First-principles data

Task: estimate the r2SCAN result for a Zn atom (neighbours O at 1.97, 1.99, 2.08 and 2.18 Å; H at 1.78 Å; nearest metal Zn at 2.82 Å; 1.78 Å from the defect) at interstitial H (charge -1; as H on metal; nearest metals Zn at 1.8 Å, In at 1.8 Å, Ga at 2.3 Å, Zn at 2.6 Å and In at 3.5 Å) in In-Ga-Zn oxide (amorphous, 3:1:2 metal atomic ratio) (remark: such values missed their lab check; a learned potential made the glass; usually not the lowest form at this charge; the sign means little, as η is near 1).
Answer: ⁶⁷Zn quadrupolar coupling constant C_Q 12.0 MHz and EFG tensor asymmetry 0.88

Q: What does HSE06 on r2SCAN geometries give for a Zn atom (bonded to 4 O at 1.91 to 2.07 Å) in amorphous InGaZnO4 (defect-free, quenched sample 8) (remark: such values missed their lab check; a learned potential made the glass)?
A: The ⁶⁷Zn quadrupolar coupling constant C_Q is 33.1 MHz.

Q: What does HSE06 on r2SCAN geometries give for a Zn atom (bonded to 4 O; 3.74 Å from the defect) at interstitial H (charge -1; as H on metal; nearest metals Zn at 1.6 Å, Zn at 1.8 Å, In at 2.2 Å, Zn at 2.6 Å and Zn at 3.4 Å) in a-InZnO (In:Zn = 1:3) (remark: such values missed their lab check; a learned potential made the glass; usually not the lowest form at this charge; includes a lasting rearrangement of the glass)?
A: The ⁶⁷Zn quadrupolar coupling constant C_Q is 20.4 MHz.

Task: estimate the r2SCAN result for a Zn atom (bonded to 4 O at 1.94 to 2.11 Å) in In-Ga-Zn oxide (amorphous, 1:1:4 metal atomic ratio) (defect-free, quenched sample 4) (remark: such values missed their lab check; a learned potential made the glass).
Answer: ⁶⁷Zn quadrupolar coupling constant C_Q 19.6 MHz and EFG tensor asymmetry 0.29